Simulation summary

rutile titania [P42/mnm, no. 136], nearest-neighbor Mg_Ti–F_O pair, charge 0, spin 1/2, about C1 symmetry, nucleus: Ti with 5 O at 1.81 to 2.06 Å and 1 F at 2.09 Å, 2.06 Å from the atom with the most spin; PBEsol on HSE06 geometries (remark: this charge is never the stable one); isotropic hyperfine parameter a for ⁴⁷Ti 2.34 MHz; ⁴⁷Ti anisotropic hyperfine coupling b (A∥ = a + 2b) -0.14 MHz; quadrupole coupling constant eQV_zz/h for titanium-47 20.0 MHz; spin-up minus spin-down electron count in the atom's Voronoi cell -0.020 electrons
a rearranged form of bare monoclinic ZrO2(001), after adsorbing 5.6 HBr per nm², 1.07 nm² cell; r²SCAN+rVV10 (remark: a rebuilt layer, which a real surface needn't reach); Q_Bader (mean, before modification) of surface O that ends up bonded to 1 added H -1.24 e; mean net atomic charge (Bader) after modification, surface O with 1 added H neighbours -1.31 e; mean interatomic distance, prior to modification, along the O–Zr back bonds that stay intact, for surface O binding 1 added H 1.968 Å; d_bb(O–Zr), mean over intact back bonds, after modification, surface O bonded to 1 added H 2.107 Å
α-cristobalite SiO2(101) surface with 4.9 single silanol groups/nm², reaction O-H* + ZrBr4 → O-ZrBr3* + HBr (first ligand exchange), simulation cell of area 1.63 nm²; r²SCAN+rVV10 (remark: not checked against measurements); reactant E_ad (negative for exothermic adsorption) -1.10 eV; reaction energy after byproduct desorption, relative to the separated reactants -0.43 eV; energy of the separated products relative to the separated reactants for the best site identified -0.58 eV; reaction energy from isolated reactants to adsorbed products (before desorption) -0.71 eV; desorption energy of the gas-phase product 0.28 eV
bare Ge(111), with adatoms and rest atoms (2×2), etch step Cl2(g) → 2 Cl (each on 1 Ge) (Cl2 breaking its Cl-Cl bond), 1.66 nm² cell; RPBE//r²SCAN+rVV10 (remark: not checked against measurements); reaction energy from separated reactants to product -3.31 eV
Co solute at the Ir Σ5(310)[001] STGB (fcc), solute concentration per unit boundary area: 1.07 nm⁻²; r2SCAN (remark: this method missed its lab check; the solute's site lies off the boundary plane); lowest segregation energy E_seg,min with respect to the most stable solute site in bulk Ir (negative if bound) -0.04 eV
Pbcn-phase HfO2 with Ti substituting 12.5% of the cations, epitaxial constraint: polar phase (001), biaxial strain 0%, orientation of lowest energy for this phase, 1 SQS, Hf28Ti4O64; r²SCAN+rVV10 (remark: not checked against measurements); pseudocubic lattice parameter, shortest axis 4.978 Å; intermediate-length cell edge in the pseudocubic setting 5.212 Å; longest pseudocubic lattice parameter 5.575 Å
the aqueous reaction H2O + W(O)2(OH)(NHW(O)2(OH)) → W(O)2(OH)(NH2) + W(O)2(OH)2, undissociated molecules at 1 mol/L in pure water, no explicit solvent; r²SCAN-D4/SMD//B3LYP-D4 (remark: checked against only a few measurements); Gibbs free energy change for the reaction at 25 °C -55.8 kJ mol⁻¹
amorphous oxide of In and Zn in the atomic ratio 1:3, O atom (bonded to 4 Zn; 3.27 Å from the defect) at an O vacancy (charge +2; the missing O was bonded to 2 In and 2 Zn; nearest metals Zn at 2.1 Å, Zn at 2.5 Å, In at 2.5 Å, Zn at 2.9 Å and In at 2.9 Å); r2SCAN (remark: such values missed their lab check; a learned potential made the glass; includes a lasting rearrangement of the glass); nuclear quadrupole coupling constant C_Q of ¹⁷O 2.59 MHz; η_Q 0.68
the gas-phase protolysis W(CH3)6 + CH3OH → W(CH3O)(CH3)5 + CH4; PBE0-D3(BJ)//ωB97X-D3(BJ) (remark: the same calculation in ωB97M-V missed its lab check on transition metals' reaction enthalpies); ΔH_rxn at 298 K -152.5 kJ mol⁻¹
titanium silicocarbide [P63/mmc, no. 194], bound H–vacancy pair, with the vacancy on the C site,, H adjacent to 6 Ti, relative to the defect-free crystal and gas-phase H2, pure C as reservoir for the removed C; r2SCAN (remark: not checked against measurements); energy of solution ΔE_sol (ZPE not included) 1.82 eV; dissolution energy including zero-point vibrational energy 1.84 eV
amorphous In-Ga-Zn-O (In:Ga:Zn = 1:2:1), O atom (bonded to 3 Ga; 3.01 Å from the defect) at an O vacancy (charge 0; the missing O was bonded to 1 In, 1 Ga and 1 Zn; nearest metals In at 1.3 Å, Ga at 1.7 Å, Zn at 3.2 Å, In at 3.4 Å and Zn at 3.5 Å); HSE06 on r²SCAN geometries (remark: such values missed their lab check; a learned potential made the glass; includes a lasting rearrangement of the glass); nuclear quadrupole coupling constant C_Q of ¹⁷O 6.56 MHz
am-Al2O3 with a surface OH concentration of 7.2 per nm², surface Al atom (bonded to 4 O, and to N of the adsorbate; 1.7 Å below the adsorbate-free surface's top heavy atom) beside intact adsorbed Zr(NEtMe)4, surface coverage 0.45 nm⁻²; HSE06 ΔSCF on r²SCAN+rVV10 geometries (remark: its lab check passed, but had no case like this; one small patch, and a learned potential made the glass; the surface is metastable, as it has a lower form; at best metastable, as a reacted form is lower; a bond of the surface opens); Al 2p3/2 chemical shift referenced to the substrate's own Al 2p3/2 line 0.37 eV
P63mc phase of AlN incorporating 1.3×10²¹ P atoms per cm³ in place of 2.78% of its N atoms, neutral dopants arranged periodically, fixed undoped r2SCAN cell, without spin-orbit interaction; r2SCAN (remark: not checked against measurements; the valence band edge is ill-defined); shift of the lowest VBM sublevel (doped − undoped) -0.227 eV; weight of the lowest split VBM level in the spectral function 64 %; doping-induced shift of the second-lowest VBM-derived level 0.510 eV; second-lowest-sublevel spectral weight of the split valence band edge E_v 34 %
Ni grown by thermal ALD on Ni(111) from Ni(dmap)2/O3, doses: 10 Pa for 2 s then 100 Pa for 10 s, with 5 s purges, dmap: 1-dimethylamino-2-propoxide; a mean-field microkinetic model on RPBE//rev-vdW-DF2 (worse than guessing on published processes) (remark: this model missed its lab check; the growth of metal is probably false, as such processes give oxides; the model has no sink for the precursor's carbon, so any that stays limits growth; saturation is unsure, as dense layers rebuild the surface; no growth of Ni; that may be false, as this functional puts deposition too far uphill); net Ni growth per cycle at 300 °C 0.00 atoms/nm²; net Ni growth per cycle at 400 °C 0.00 atoms/nm²
zinc-blende Si0.5Ge0.5, W_Si defect, an ordered alloy, charge 0, spin 1, about Td symmetry, nucleus: Ge with 3 Si at 2.40 Å and 1 W at 2.49 Å, 2.49 Å from the atom with the most spin, mean of 4 alike; r²SCAN on HSE06 geometries (remark: the isotropic part lacks core polarization); isotropic hyperfine coupling A_iso of the ⁷³Ge nucleus 12.3 MHz; ⁷³Ge dipolar hyperfine constant T (A∥ = a_iso + 2T) 0.62 MHz
the reaction SiH3CH3* → SiH2CH3* + H* on Ni-terminated δ-Ni2Si(100) (axes b < a < c) precovered with 5.7 Cl per nm², 1.05 nm² cell; RPBE//rev-vdW-DF2 (remark: not checked against measurements; the layer rearranges into a higher form than its reference, and a lower one may exist); ΔE_r (each adsorbed species calculated separately) -0.06 eV
diamond cubic silicon [Fd-3m, no. 227], nearest-neighbor F_i–Pt_Si pair, N↑ − N↓ equivalent to 1 μB at q = 0 and 0 μB at q = -1, higher-lying local minimum at q = -1; r2SCAN (remark: one charge would lose its carrier to a band; such values missed their lab check); PL band width W(0 K) for hole capture by the -1 state 0.11 eV
Rh(hfac)(CO)2 adsorbed on Rh(111) precovered with 7.6 H per nm², 1.57 nm² cell, hfac: hexafluoroacetylacetonate; optB88-vdW//rev-vdW-DF2 (remark: the same calculation in rev-vdW-DF2 missed its lab check on clean surfaces); adsorption energy, with more negative values meaning stronger binding -3.10 eV; coverage-induced change in adsorption energy from the clean surface (positive if weaker) 0.31 eV
3C-silicon carbide, substitutional vanadium on the Si site, μ_tot(q = 0) = 1 μB, μ_tot(q = -1) = 2 μB; r2SCAN (remark: one charge would lose its carrier to a band; such values missed their lab check); reorganisation energy λ for q = 0, starting at the q = -1 equilibrium geometry 0.31 eV; electron–phonon coupling strength (Huang–Rhys factor) in charge state 0, from the geometry of charge state -1 3.5; effective phonon energy at charge 0, 0/-1 configuration coordinate 79 meV; reorganisation energy λ for q = -1, starting at the q = 0 equilibrium geometry 0.28 eV; electron–phonon coupling strength (Huang–Rhys factor) in charge state -1, from the geometry of charge state 0 3.3; effective phonon energy at charge -1, 0/-1 configuration coordinate 76 meV
amorphous In-Ga oxide (In:Ga = 1:2), O atom (neighbours Ga at 1.88 Å (which has 4 O), Ga at 1.94 Å (4 O), In at 2.23 Å (6 O), In at 2.31 Å (6 O)), defect-free, quenched sample 3, 1 eV broadening, energy scale calibrated to ZnO's measured peak; LAK with a full core hole on r²SCAN geometries (remark: such values missed their lab check; a learned potential made the glass); oxygen K-edge XAS onset (0.25 Mb cross-section threshold) 533.03 eV; absorption-weighted mean photon energy ⟨E⟩ at the O K edge from 528 to 548 eV 538.45 eV; O K-edge XANES peak energy (peak 1 of 2) 534.5 eV; energy of the 2nd of 2 peaks in the O K-edge XANES 537.2 eV
aqueous conversion of [Al(C6H15NO3)(H2O)5]³⁺ (octahedral, singlet, ligand bound by 1 alcohol O, protonated at alcohol O ×2 and amine N) to [Al(C6H16NO3)(OH)(H2O)4]³⁺ (octahedral, singlet, ligand bound by 1 alcohol OH, protonated at alcohol O ×2, amine N and coordinated alcohol O), balanced by liquid water; ligand, in any protonation state: triethanolamine; LC-ωPBE-D3(BJ)/SMD//B3LYP-D4 with no outer waters (remark: not checked against measurements); ΔG⦵ at 25 °C 8.5 kJ mol⁻¹
w-GaN(0001) capacitor (V(110) electrodes, shorted, V = 0), thickness 8 cation planes, bcc V lattice-matched to the film, single-domain; PBEsol with a finer k-mesh on r²SCAN+rVV10 geometries (remark: the same calculation in r2SCAN+rVV10 missed its lab check; an interface reacted; a band edge is near the Fermi level in r2SCAN+rVV10, so carriers may spill into the film; includes any change in the interface's bonding); Φ_n(P away from electrode) − Φ_n(P toward electrode) -1.05 eV
C [Fd-3m], Al on C's site next to S on C's site, charge -1, atom: S with 3 C at 1.72 to 1.75 Å and 1 Al at 1.99 Å, part of the defect; PBEsol ΔSCF on r²SCAN geometries (remark: such values missed their lab check, which had only other elements; one k-point can split like atoms by about 0.3 eV); S 2p binding energy minus that of sulfur substituting for carbon in charge state +2 -7.18 eV
(-111) facet of monoclinic HfO2 hydroxylated to 2.3 terminal and 2.3 bridging OH sites per nm², band of the torsion of OH bonded to Hf (mixed with the motion of the slab's own bonds; one mode per cell) at the reacting site before the step O-H* + Si2Cl6 → O-Si(SiCl3)Cl2* + HCl (SiCl3 = trichlorosilyl), simulation cell of 1.3 nm²; PBEsol (remark: not checked against measurements; less sure, as it couples to atoms that were held; rough, from few k-points); IR intensity per cell summed over both in-plane directions 200 km/mol